DFT results

## pyrite-type CdS2
strained cells' stresses (r2SCAN) results
longitudinal modulus, as AMSET was given it: 102 GPa

## triclinic TlSnSe3 (space group P-1, No. 2)
strained cells' stresses (r2SCAN+rVV10) results
longitudinal modulus, as AMSET was given it: 35 GPa

## tetragonal Mg2HgCdS4 (space group I-42m, No. 121)
strained cells' stresses (r2SCAN) results
longitudinal modulus, as AMSET was given it: 84 GPa

## rhombohedral La6UO12 (space group R-3, No. 148)
strained cells' stresses (r2SCAN) results
longitudinal modulus, as AMSET was given it: 198 GPa

## TlBrF (space group P4/mbm), temperature: 900, bands: hse06, carriers: holes, doping: 19
strained cells' stresses (r2SCAN) results
longitudinal modulus, as AMSET was given it: 41 GPa

## tetragonal zinc silicon diarsenide (space group P-4m2, No. 115)
strained cells' stresses (r2SCAN+rVV10) results
longitudinal modulus, as AMSET was given it: 144 GPa

## Hf2ZrN4 (space group Cmcm)
strained cells' stresses (r2SCAN) results
longitudinal modulus, as AMSET was given it: 431 GPa

## alpha-gallia
strained cells' stresses (r2SCAN) results
longitudinal modulus, as AMSET was given it: 373 GPa

## cubic LiGaSi (space group F-43m, No. 216)
strained cells' stresses (r2SCAN) results
longitudinal modulus, as AMSET was given it: 143 GPa

## tetragonal LiCuAl2Te4 (space group I-4, No. 82)
strained cells' stresses (r2SCAN+rVV10) results
longitudinal modulus, as AMSET was given it: 71 GPa

## β-GaS (space group P63/mmc), temperature: 300, carriers: holes, doping: 19
strained cells' stresses (r2SCAN+rVV10) results
longitudinal modulus, as AMSET was given it: 64 GPa

## cubic magnesium telluride (space group F-43m, No. 216), temperature: 600, carriers: electrons, doping: 19
strained cells' stresses (r2SCAN+rVV10) results
longitudinal modulus, as AMSET was given it: 56 GPa

## orthorhombic Sr2La2O5 (space group Cmce, No. 64)
strained cells' stresses (r2SCAN) results
longitudinal modulus, as AMSET was given it: 172 GPa

## tetragonal Be2SnGeP4 (space group I-4, No. 82)
strained cells' stresses (r2SCAN) results
longitudinal modulus, as AMSET was given it: 167 GPa

## tetragonal MgHgSi2P4 (space group I-4, No. 82), temperature: 900, carriers: holes, doping: 19
DFT (r2SCAN) results
longitudinal modulus, as AMSET was given it: 137 GPa